harmonic transition-state theory on rev-vdW-DF2 run on HCl* dissociation into Cl* and H* on F-precovered, Si-terminated tetragonal MoSi2(112) (9.7 F/nm²), supercell area of 1.24 nm² (remark: this method missed its lab check on clean surfaces' barriers; the surface itself rearranges; the layer rearranges into a higher form than its reference, and a lower one may exist; may include a further rebuilding of the surface) finished: base-10 logarithm of the per-site reverse rate constant in s⁻¹ at 300 °C and unit coverages = 4.1
harmonic transition-state theory on RPBE//rev-vdW-DF2 run on Zn(C2H5)2F* → Zn(C2H5)F* + C2H5* on Mo(110) (remark: only an estimate, as no saddle converged) finished: base-10 logarithm of the per-site reverse rate constant in s⁻¹ at 300 °C and unit coverages = 9.4